Simulation summary

With DFT (PBEsol), we obtain for the (11-20) surface of WSiC2 (P63mc) (6.2 Å film) a work function Φ of 4.85 eV. With DFT (PBEsol), we obtain for the point defect As_Si (site 2 of 3) in CSi7 (R3) (1 in 28) a substitution energy E_sub of 0.72 eV. With r2SCAN meta-GGA, we obtain for the point defect Zr_La (6-fold site) in La4O12Ti3 (R-3) (1 in 8) a total spin moment per cell of 1 μB and a maximum site-projected spin moment of 0.292 μB. Calculations on the (100) surface of CoNiSi2 (P21) (4.5 Å film) with PET-OMAD-S (machine-learned potential) yield a specific surface energy of 1.50 J/m². Calculations on InAl5N6 (Cm) with DFT (PBE) (remark: doubtful: it includes the strain energy of another functional's geometry) yield a heat of formation of -1.10 eV atom⁻¹. Calculations on the GeSiW (1 1 0) surface (I4mm) (9.3 Å film) with revPBE yield a work function Φ of 4.46 eV. Calculations on the neutral point defect W_Mo (site 2 of 3) in Mo3S6Se2W (P3m1) (36-atom cell, from the pure elements) with PET-OMat-S+D3(BJ) (machine-learned potential) yield a formation enthalpy of 0.29 eV. Calculations on the (100) surface of La2SnS5 (Pbam) (11.9 Å film) with DFT (PBE) yield a specific surface energy of 0.35 J/m².